r²SCAN run on MgCoPtSi2 (C2/m), 1 + 1 superlattice finished: ρ_calc = 7.343 g/cm³, average nearest-neighbor distance ⟨dNN⟩ = 2.417 Å, length of lattice vector a = 5.329 Å, lattice parameter b = 6.689 Å, unit cell dimension c = 8.491 Å, lattice parameter β (conventional cell) = 91.61 degrees
BLYP run on orthorhombic ordered Mg0.25Hg0.25Cd0.5Se (P222_1), 2/2 superlattice finished: formation energy per atom = -0.83 eV per atom
GGA-PBEsol run on LiAuP2 (Cc) finished: length of lattice vector a = 6.351 Å, lattice parameter b = 9.464 Å, unit cell dimension c = 5.347 Å, ρ_calc = 6.455 g/cm³, average nearest-neighbor distance ⟨dNN⟩ = 2.341 Å, lattice parameter β (conventional cell) = 121.7 degrees
SevenNet-l3i5 (machine-learned potential) run on rhombohedral ordered Mo0.5W0.5B2 (R-3m), 2/2 superlattice finished: mean atomic volume = 9.3 A^3/atom
HSE run on monoclinic Li2RbTlTeSe (Pm), 2/2 superlattice finished: calculated bandgap energy = 2.09 eV
PET-MAD-S 1.6 (machine-learned potential) run on tetragonal AuTiGeSi (P4/nmm) finished: mean atomic volume = 16.1 A^3/atom
HSE run on chalcopyrite CuGaTe2 (I-42d) finished: length of lattice vector a = 6.061 Å, unit cell dimension c = 12.03 Å, ρ_calc = 5.837 g/cm³, average nearest-neighbor distance ⟨dNN⟩ = 2.606 Å, mean Ga–neighbor distance (4 nearest neighbors) = 2.642 Å; vs experiment: a = 6.013, c = 11.92 Å (chalcopyrite), density = 5.99 g/cm³ (chalcopyrite)
r²SCAN run on monoclinic ordered Zr2Te0.5Se0.5 (C2/m) finished: mean atomic volume = 23.3 A^3/atom
GGA-PBEsol run on orthorhombic Mo6Nb4TiTa (Cmmm), 2/2 superlattice finished: mean atomic volume = 16.1 A^3/atom
DFT-LDA run on monoclinic ordered PbSn2S2Te0.5Se0.5 (Cm), 2/2 superlattice (remark: doubtful: it includes the strain energy of another functional's geometry) finished: formation energy per atom = -0.47 eV per atom
GGA-PBEsol run on hexagonal Ga2Pu (P6/mmm) finished: calculated bandgap energy = 0.00 eV
r²SCAN run on PdAl (Pnma) finished: formation energy per atom = -0.82 eV per atom; vs experiment: PdAl (phase not stated): formation enthalpy = -180 kJ/mol
r²SCAN run on tetragonal SnNbAs (P4/nmm) finished: formation energy per atom = -0.15 eV per atom
BEEF-vdW run on ErIrGe3 (I4mm) finished: D(E) averaged from about 0.4 eV below to about 0.4 eV above EF = 1.146 states/eV per atom, spin polarization near EF = -72.76 %, maximum spin magnetic moment on a single atom = 2.352 μ_B
MACE-MPA-0 (machine-learned potential) run on TiCd (P4/nmm) finished: formation energy per atom = -0.06 eV per atom
r²SCAN run on tetragonal PdNiSc2 (P4/mmm), 1/1 superlattice finished: D(E) averaged from about 0.4 eV below to about 0.4 eV above EF = 0.629 states/eV per atom